DFT results

Task: estimate the optB88-vdW result for Ca2Ir4ZnGa3 (P-4m2).
Answer: density of states N(E) averaged over approximately EF ± 0.2 eV 0.339 states/eV per atom

Task: estimate the vdW-DF2 result for ScSi2 (Cmcm) (+3% [010]/[100] shear strain).
Answer: density of states N(E) averaged over approximately EF ± 0.2 eV 0.401 states/eV per atom

Q: What does vdW-DF-cx give for HfAu4Zn (C2/m)?
A: The density of states N(E) averaged over approximately EF ± 0.2 eV is 0.306 states/eV per atom.

Task: estimate the r2SCAN result for Co3Ru2 (P4/mmm).
Answer: density of states N(E) averaged over approximately EF ± 0.2 eV 1.133 states/eV per atom, near-EF spin polarization -21.10 %, Voigt–Reuss–Hill shear modulus 106.4 GPa, isotropic Young's modulus in the Voigt–Reuss–Hill (VRH) scheme 270.3 GPa, c11 347.0 GPa and c12 94.90 GPa

Task: estimate the PBEsol result for Hf3In2 (R-3m) (at 2 GPa).
Answer: density of states N(E) averaged over approximately EF ± 0.2 eV 0.953 states/eV per atom

Q: What does PBEsol+SOC give for EuAgSF (P4/nmm) (remark: doubtful: the average over energy may be far from the value at the Fermi level itself, and can even change the other way)?
A: The density of states N(E) averaged over approximately EF ± 0.2 eV is 1.406 states/eV per atom.

Q: What does SOGGA give for Nb3Ni4 (I4/mmm) (ε_biax = +1.5% in the (110) plane)?
A: The density of states N(E) averaged over approximately EF ± 0.2 eV is 0.700 states/eV per atom.

Q: What does PBEsol give for Nb2VN3 (R32) (uniaxially strained by +0.8% along [1-100])?
A: The density of states N(E) averaged over approximately EF ± 0.2 eV is 0.149 states/eV per atom, the energy difference ΔE with respect to the unstrained lattice is 0.897 meV per atom and the σ_uniaxial (tensile > 0) is 3.816 GPa.

Q: What does TM give for SmAu2Ge2 (I4/mmm)?
A: The density of states N(E) averaged over approximately EF ± 0.2 eV is 1.349 states/eV per atom, the near-EF spin polarization is 77.66 % and the maximum spin magnetic moment on a single atom is 5.355 μB.

Task: estimate the PBEsol result for B2 TaRu (Pm-3m).
Answer: density of states N(E) averaged over approximately EF ± 0.2 eV 1.537 states/eV per atom and avg. Fermi velocity vF 3.477 10⁵ m/s

Task: estimate the HSE06 result for Mg2Be2ZnTe5 (R3m) (at 2 GPa).
Answer: density of states N(E) averaged over approximately EF ± 0.2 eV 0.142 states/eV per atom

Q: What does AM05+SOC give for UIn3 (Pm-3m) (remark: not the ground state)?
A: The density of states N(E) averaged over approximately EF ± 0.2 eV is 1.939 states/eV per atom, the avg. Fermi velocity vF is 1.115 10⁵ m/s and the maximum spin magnetic moment on a single atom is 1.878 μB.
When it is measured, the ordered moment is 1 μB (AuCu3 type, for U, neutron diffraction or Mössbauer).

Q: What does PBEsol+D3(BJ) give for In3GaAs3P (P4/mmm) (ε_biax = -2.4% in the (001) plane)?
A: The density of states N(E) averaged over approximately EF ± 0.2 eV is 0.525 states/eV per atom.

Task: estimate the PBEsol result for V3CP (Cmcm) (ε_biax = -1% in the (001) plane).
Answer: density of states N(E) averaged over approximately EF ± 0.2 eV 0.730 states/eV per atom, energy difference ΔE with respect to the unstrained lattice 2.627 meV per atom and mean in-plane stress σ∥ (positive = tensile) -3.735 GPa

Task: estimate the BLYP result for YSc2InN (P4/mmm).
Answer: density of states N(E) averaged over approximately EF ± 0.2 eV 0.513 states/eV per atom

Task: estimate the r2SCAN result for RuNi3Co2 (P3m1).
Answer: density of states N(E) averaged over approximately EF ± 0.2 eV 1.168 states/eV per atom, near-EF spin polarization -45.11 % and maximum spin magnetic moment on a single atom 1.924 μB

Q: What does AM05 give for MgTi2C (R-3m)?
A: The density of states N(E) averaged over approximately EF ± 0.2 eV is 0.552 states/eV per atom and the avg. Fermi velocity vF is 2.568 10⁵ m/s.

Q: What does r2SCAN give for MnMo (P4/nmm) (remark: not the ground state; doubtful)?
A: The density of states N(E) averaged over approximately EF ± 0.2 eV is 0.866 states/eV per atom, the avg. Fermi velocity vF is 3.860 10⁵ m/s, the near-EF spin polarization is -16.28 % and the maximum spin magnetic moment on a single atom is 2.753 μB.

Q: What does r2SCAN+D3(BJ) give for V5Te2 (I4/mmm)?
A: The density of states N(E) averaged over approximately EF ± 0.2 eV is 0.897 states/eV per atom.

Task: estimate the HSE06 result for Ti3Co2Cu (P4/mmm) (+1.5% [001]/[100] shear strain).
Answer: density of states N(E) averaged over approximately EF ± 0.2 eV 0.843 states/eV per atom, energy difference ΔE with respect to the unstrained lattice 4.986 meV per atom and stress in shear 0.748 GPa

Task: estimate the PBEsol result for SrCo2O3 (Cmmm) (+3.38% shear strain between [001] and [010]).
Answer: density of states N(E) averaged over approximately EF ± 0.2 eV 0.855 states/eV per atom, near-EF spin polarization -73.78 %, energy difference ΔE with respect to the unstrained lattice 1.108 meV per atom and stress in shear 0.826 GPa

Task: estimate the PBEsol result for Pd2Co3Pt2Ni (I-4m2) (ε_biax = +0.75% in the (100) plane) (remark: doubtful: the cells may differ in a second way, such as a distortion that only some of them made, so their differences needn't come from the stated change).
Answer: density of states N(E) averaged over approximately EF ± 0.2 eV 1.177 states/eV per atom

Task: estimate the HSE06 result for W3In (P4/mmm).
Answer: density of states N(E) averaged over approximately EF ± 0.2 eV 0.429 states/eV per atom, Voigt–Reuss–Hill shear modulus 96.59 GPa, isotropic Young's modulus in the Voigt–Reuss–Hill (VRH) scheme 250.0 GPa, c11 298.1 GPa, c12 201.4 GPa and c13 147.2 GPa

Task: estimate the PBEsol result for L21 Co2FeSi.
Answer: density of states N(E) averaged over approximately EF ± 0.2 eV 1.237 states/eV per atom, avg. Fermi velocity vF 2.069 10⁵ m/s, near-EF spin polarization -70.04 %, Voigt–Reuss–Hill shear modulus 81.05 GPa, isotropic Young's modulus in the Voigt–Reuss–Hill (VRH) scheme 217.6 GPa and c11 274.5 GPa

Task: estimate the WC result for ZnAl2B6 (P6/mmm).
Answer: density of states N(E) averaged over approximately EF ± 0.2 eV 0.103 states/eV per atom

Q: What does WC give for HfNi3Si4 (Pm) (ε_biax = -1.5% in the (010) plane)?
A: The density of states N(E) averaged over approximately EF ± 0.2 eV is 0.404 states/eV per atom.

Q: What does r2SCAN give for CoIr3 (Pm-3m) (ε_biax = -2.4% in the (001) plane)?
A: The density of states N(E) averaged over approximately EF ± 0.2 eV is 1.336 states/eV per atom, the avg. Fermi velocity vF is 4.188 10⁵ m/s, the energy difference ΔE with respect to the unstrained lattice is 31.13 meV per atom and the mean in-plane stress σ∥ (positive = tensile) is -16.11 GPa.

Task: estimate the PBEsol result for FeSi2 (Fm-3m) (+0.5% biaxial strain in the (111) plane).
Answer: density of states N(E) averaged over approximately EF ± 0.2 eV 0.875 states/eV per atom, avg. Fermi velocity vF 4.051 10⁵ m/s, energy difference ΔE with respect to the unstrained lattice 0.379 meV per atom and mean in-plane stress σ∥ (positive = tensile) 1.007 GPa

Task: estimate the optPBE-vdW result for TaCoNiAl5 (Pmm2).
Answer: density of states N(E) averaged over approximately EF ± 0.2 eV 0.486 states/eV per atom

Q: What does PBEsol give for Mn4NiIn5 (P4/mmm)?
A: The density of states N(E) averaged over approximately EF ± 0.2 eV is 0.672 states/eV per atom, the near-EF spin polarization is -9.08 % and the maximum spin magnetic moment on a single atom is 2.935 μB.

Q: What does MS-B86bl give for Ta8Ge (I4/mmm)?
A: The density of states N(E) averaged over approximately EF ± 0.2 eV is 0.904 states/eV per atom.

Q: What does r2SCAN+rVV10 give for TiNb4 (C2/m)?
A: The density of states N(E) averaged over approximately EF ± 0.2 eV is 1.338 states/eV per atom.